{"formula": "Sc–I pair (neutral atoms, isolated)", "case": "lowest electronic state found, relative to the separate atoms", "xc": "scalar-relativistic MP2", "remark": "not checked against measurements; less sure, as one determinant describes the pair poorly", "interaction energy (0.45 Å apart) [eV]": 2531.5, "interaction energy (2.4 Å apart) [eV]": -2.840}
{"formula": "the gas-phase oxidative addition IrCl3 + SiH4 → IrH(SiH3)Cl3", "xc": "collision theory for hard spheres 5 Å across", "remark": "not checked against measurements; no saddle was found, and the real rate may be far lower; needs a change of spin, so may be far slower; may be far slower at low pressure", "log10 of an upper bound on the rate constant in cm³ molecule⁻¹ s⁻¹ (100 °C, triplet path, high-pressure limit)": -9.4, "log10 of an upper bound on the rate constant in cm³ molecule⁻¹ s⁻¹ (200 °C, triplet path, high-pressure limit)": -9.3, "log10 of an upper bound on the rate constant in cm³ molecule⁻¹ s⁻¹ (300 °C, triplet path, high-pressure limit)": -9.3, "log10 of an upper bound on the rate constant in cm³ molecule⁻¹ s⁻¹ (400 °C, triplet path, high-pressure limit)": -9.3}
{"formula": "reaction SiHCl3(a) → SiCl3(a) + H(a) on RhSi(011) in the MnP structure with Si termination (axes b < a < c)", "xc": "harmonic transition-state theory on r2SCAN+rVV10//rev-vdW-DF2", "remark": "the same calculation in rev-vdW-DF2 missed its lab check on barriers", "log10 of the forward rate constant in s⁻¹ (200 °C)": 11.7, "log10 of the forward rate constant in s⁻¹ (300 °C)": 11.8, "log10 of the forward rate constant in s⁻¹ (400 °C)": 11.8, "log10 of the backward rate constant in s⁻¹ (300 °C, per site at unit coverages)": 3.0, "log10 of the reaction probability per collision from the gas (300 °C)": -0.1}
{"formula": "gas-phase reaction Se(nPr)2 → SeH(nPr) + propene", "xc": "transition-state theory on r2SCAN-D4//PBE0-D3(BJ)", "remark": "not checked against measurements", "log10 of the high-pressure rate constant in s⁻¹ (200 °C)": -13.9, "log10 of the high-pressure rate constant in s⁻¹ (300 °C)": -9.0, "log10 of the high-pressure rate constant in s⁻¹ (400 °C)": -5.6}
{"formula": "BaZn2Si2", "sg": "I4/mmm", "case": "r2SCAN structure", "xc": "r2SCAN + SOC", "mean Fermi velocity [×10⁵ m/s]": 8.74}
{"formula": "GaP", "case": "substitutional O on the P site (O_P), charge 0, spin 1/2, about C3v symmetry, nucleus: O with 3 Ga at 2.00 Å, part of the defect, 2.9 Å from the atom with the most spin", "xc": "r2SCAN on HSE06 geometries", "remark": "in a test radical the isotropic part was over 25% off the all-electron value", "isotropic ¹⁷O hyperfine coupling a [MHz]": -180, "axial ¹⁷O hyperfine coupling b (A∥ = a + 2b) [MHz]": -7.33}
{"formula": "Si-terminated C40 VSi2(10-10) with a flat, clean surface", "case": "cut with its top layer 0.64 Å above the next (Si) layer, termination variant 1, primitive surface cell", "xc": "LAK + Boltzmann transport", "remark": "the same calculation in r2SCAN missed its lab check on pure metals", "diffuseness 1 - p of electron scattering (share of drift momentum lost, 0 if specular)": 0.326, "added resistivity times thickness per surface of a thick film (averaged over current directions) [μΩ cm nm]": 9.56, "added resistivity times thickness per surface of a thick film (current along [1-210]) [μΩ cm nm]": 10.90, "added resistivity times thickness per surface of a thick film (current along [0001]) [μΩ cm nm]": 8.22, "diffuseness 1 - p of electron scattering (share of drift momentum lost, 0 if specular) (before relaxation)": 0.299, "added resistivity times thickness per surface of a thick film (if it were fully diffuse) [μΩ cm nm]": 29.31}
{"formula": "non-crystalline HfO2 with 6.7 surface OH groups per square nanometer", "case": "reaction O-H* + Ru(tmm)(CO)3 → O-Ru(CO)3(tmm·H)* (Ru(tmm)(CO)3 = tricarbonyl(trimethylenemethane)ruthenium) at a full inhibitor layer of (dimethylamino)trimethylsilane (bound by SiMe3(NMe2) + H* → SiC3H9* + C2H7N; 2.5 per nm²), 1.19 nm² cell", "xc": "HSE06-D3(BJ)//r2SCAN+rVV10", "remark": "not checked against measurements; from a constrained structure, not a true saddle; one patch of a glass that a learned potential made", "transition-state energy (relative to the separated reactants) [eV]": 1.52, "activation barrier (from the adsorbed state) [eV]": 2.30, "shift of the transition-state energy by the inhibitor (inhibited less uninhibited surface, each at its best site) [eV]": 1.13}
{"formula": "gaseous HfCl4(OH2)", "case": "name: aquatetrachlorohafnium", "xc": "r2SCAN-D4//ωB97X-D3(BJ)", "remark": "not checked against measurements", "vertical ionization energy [eV]": 10.54, "adiabatic ionization energy [eV]": 9.97, "vertical electron affinity [eV]": 0.49, "adiabatic electron affinity [eV]": 0.91, "anion vertical detachment energy [eV]": 1.98}
{"formula": "non-crystalline InGaZnO4", "case": "In atom (neighbours O at 2.06, 2.08, 2.11, 2.14 and 2.17 Å; nearest metal Ga at 3.07 Å; 3.7 Å from the defect) at an O vacancy (charge +1; the missing O was bonded to 1 In, 2 Ga and 1 Zn; nearest metals Ga at 1.8 Å, Zn at 2.1 Å, In at 2.3 Å, Ga at 2.3 Å and Ga at 3.4 Å)", "xc": "LAK on r2SCAN geometries", "remark": "not checked against measurements; a learned potential made the glass; it may ionize in a larger cell; the isotropic part lacks core polarization; this form is never the stable one in HSE06", "isotropic ¹¹⁵In hyperfine coupling [MHz]": 60.9, "principal ¹¹⁵In hyperfine value (smallest in size) [MHz]": 60.5, "principal ¹¹⁵In hyperfine value (middle in size) [MHz]": 60.7, "principal ¹¹⁵In hyperfine value (largest in size) [MHz]": 61.6}
{"formula": "gas-phase DEA reaction IrI(CO)2 + e⁻ → Ir(CO)2 + I⁻", "xc": "PBE0-D3(BJ)//ωB97X-D3(BJ)", "remark": "not checked against measurements", "thermochemical threshold energy at 0 K [eV]": -0.06}
{"formula": "sublimation of Nb2Br10", "case": "molecular crystal, space group P-1, 1 formula unit per primitive cell", "xc": "r2SCAN-D4//rev-vdW-DF2", "remark": "the same calculation in rev-vdW-DF2 missed its lab check on differences between like compounds", "static sublimation energy (no vibrations) [kJ/mol]": 120.1, "sublimation enthalpy at 298 K [kJ/mol]": 115.2, "D4 dispersion part of the static sublimation energy [kJ/mol]": 76.6}
{"formula": "wet-etch step in which aqueous HF2⁻ cleaves the SiC or SiCO model cluster Si(CH2SiH3)2(OH)-CH2SiH3 at the Si-C bond", "case": "3 further explicit waters, etchant at 1 mol/L, associative path", "xc": "ωB97M-V/SMD//B3LYP-D4", "remark": "this method missed its lab check; the change with temperature is unreliable", "Gibbs energy barrier at 80 °C (largest rise from the reactants or any minimum reached first) [kJ/mol]": 164.9, "log10 of the Eyring rate per bond in s⁻¹ (80 °C, 1 mol/L of etchant)": -11.5}
{"formula": "O_ad on the S-terminated surface of free-standing monolayer MoSSe (Janus 2H)", "xc": "HSE06 hybrid DFT", "remark": "not checked against measurements", "binding energy of the free neutral atom to the sheet (positive if bound) [eV]": 3.06}
{"formula": "Si", "case": "vacancy adjacent to a substitutional Te dopant (V_Si–Te_Si), charge +1, spin 1/2, about Cs symmetry, nucleus: Si with 4 Si at 2.35 to 2.36 Å, 3.83 Å from the atom with the most spin, mean of 2 alike", "xc": "r2SCAN on HSE06 geometries", "net spin on the atom (in its Voronoi cell) [electrons]": 0.038}
{"formula": "wurtzite AlN", "sg": "P63mc", "case": "interstitial H, in its lowest form at each charge", "xc": "DD-r2SCAN", "remark": "not checked against measurements", "relaxation volume (charge +1, Fermi level at the valence band top) [Å³]": 5.2, "relaxation volume (charge +1, Fermi level at the conduction band bottom) [Å³]": 12.3, "slope of the formation energy with tensile biaxial strain in the (001) plane (charge +1, Fermi level at the valence band top) [meV/%]": 9, "slope of the formation energy with tensile strain under uniaxial stress along [100] (charge +1, Fermi level at the valence band top) [meV/%]": 3}